At the DFT (r2SCAN) level, Sn₂In₃Cu₂ (No. 12) shows a V/N of 22 Å^3/atom. According to LDA (VWN), CdGeS₂ (No. 123) (on the lattice of MgGeS2) has a calculated band gap Eg of 0.0 eV. According to DFT (r2SCAN), Ti4InPbN2 (P-6m2) (-3.6% biaxial strain in the (0001) plane) has a calculated band gap Eg of 0.0 eV. At the DFT (r2SCAN) level, AgSbSe (Pnma) shows an E_f of -0.1 eV/atom. According to SCAN, Ca3BiClBr2 (P4/mmm) has a conduction-band effective mass of 0.40 m₀. At the DFT (LDA) level, FePt6Ni (P4/mmm) (remark: doubtful) shows a spin polarization ratio near the Fermi energy of -20.94 %. According to hybrid DFT (HSE06), Cs₆OSe₂ (No. 164) (at 1.5 GPa) has a conduction-band effective mass of 0.36 m₀. According to DFT (r2SCAN), GaAlRu₄La₄ (No. 5) has an E_f of -0.4 eV/atom.